DFT results

DFT (r2SCAN) gives V3GeN [Cmcm, #63] an enthalpy of formation of -0.8 eV per atom.
DFT (r2SCAN) gives ZnMg2S3 [Cc, #9] an enthalpy of formation of -1.4 eV per atom.
hybrid DFT (HSE06) predicts that CoSr2TeO6 [P21/c, #14] has an enthalpy of formation of -2.1 eV per atom.
r2SCAN+U predicts that W4SrO12 [Im-3m, #229] has an enthalpy of formation of -2.4 eV per atom.